When V3Mo2 (space group R-3m, no. 166) (pressurized to 3 GPa) is calculated with r2SCAN, the volume per atom is 13.9 A^3/atom.